Computed values

r²SCAN gives K4Pb3O8 (space group R-3m) a formation energy of -1.26 eV/atom.